formula & symmetry & case & functional & remark & highest zone-center phonon [cm⁻¹] & lab value \\
\hline
tetragonal Cu1 Ga3 P2 Te2 & P-4m2, #115 & - & SG4 & without LO-TO splitting & 341 & - \\
orthorhombic Cd1 Ge1 Li2 Se2 Te2 & Fmm2, #42 & (010) plane strained biaxially by +2%, remaining dimensions unchanged & DFT-r2SCAN & without LO-TO splitting & 330 & - \\
cubic Hg3 S4 Zn1 & P-43m, #215 & - & DFT-PBEsol & without LO-TO splitting & 292 & - \\
orthorhombic Ca1 O6 Sr1 Zr2 & Imm2, #44 & using the SrCaTi2O6 cell parameters & DFT-r2SCAN & without LO-TO splitting & 946 & - \\
tetragonal Pd1 Ta1 & P4/mmm, #123 & - & WC & without LO-TO splitting & 182 & - \\
ZrSe2Br2 & C2/m & -3.6% biaxial strain in the (001) plane, other dimensions held & r²SCAN+D3(BJ) & without LO-TO splitting & 328 & - \\
cubic diamond (C) & - & +1.12% [001]/[110] shear strain & DFT-PBEsol & without LO-TO splitting & 1321 & unstrained C (diamond, Fd-3m): highest zone-centre phonon = 1332 cm⁻¹ (single crystal, Raman) \\
hexagonal Br2 I1 Li1 & P63/mmc, #194 & +1% strain applied along the [1-100] axis & DFT-PBEsol & without LO-TO splitting & 255 & - \\
Cs2HgIBr3 & Immm & - & DFT (LDA) & without LO-TO splitting & 150 & - \\
tetragonal Pd2 Ti1 Zn1 & I4/mmm, #139 & - & PET-OMAD-S (machine-learned potential) & without LO-TO splitting & 234 & - \\
cubic Pd1 Pt1 Sb1 & F-43m, #216 & - & PET-MAD-S 1.6 (machine-learned potential) & without LO-TO splitting & 179 & - \\
tetragonal Cd2 Cu1 Ga1 S4 & I-4, #82 & using the CuHg2GaS4 cell parameters & DFT-PBEsol & without LO-TO splitting & 335 & - \\
trigonal Al5 In1 Sb6 & P3m1, #156 & - & DFT-r2SCAN & without LO-TO splitting & 329 & - \\
monoclinic Ag1 F1 O4 S1 Zn1 & C2/c, #15 & using the NaZnSO4F cell parameters & SevenNet-l3i5 (machine-learned potential) & without LO-TO splitting & 1042 & - \\
Ba2As & I4/mmm & - & MACE-MPA-0 (machine-learned potential) & without LO-TO splitting & 117 & - \\
orthorhombic Cu2 Sn1 Te3 & Imm2, #44 & -1.6% biaxial strain parallel to (001) & PET-MAD-S 1.6 (machine-learned potential) & without LO-TO splitting & 190 & - \\
monoclinic Al2 S1 Se2 & Cc, #9 & -1% biaxial strain parallel to (010) & DFT-r2SCAN & without LO-TO splitting & 493 & - \\
NiAs-type TiS & - & - & MACE-MPA-0 (machine-learned potential) & without LO-TO splitting & 340 & - \\
trigonal C2 N4 Nb3 V3 & P3m1, #156 & - & DFT-PBEsol & without LO-TO splitting & 709 & - \\
trigonal Co1 Mn2 Pt9 & P-3m1, #164 & - & DFT-r2SCAN & not the ground state; without LO-TO splitting & 211 & - \\
rhombohedral Ga4 Hg1 Sb4 Te1 & R3m, #160 & -2% strain applied along the [11-20] axis & PET-OMat-S (machine-learned potential) & without LO-TO splitting & 211 & - \\
cubic Co4 Nb1 Sc1 & F-43m, #216 & -1% biaxial strain parallel to (110) & DFT-HSE06 & without LO-TO splitting & 356 & - \\
orthorhombic C1 Ge3 Nb1 Si3 & Pmm2, #25 & - & DFT-PBEsol & without LO-TO splitting & 656 & - \\
rhombohedral O2 Rb1 Tl1 & R3m, #160 & - & DFT-PBEsol & without LO-TO splitting & 412 & - \\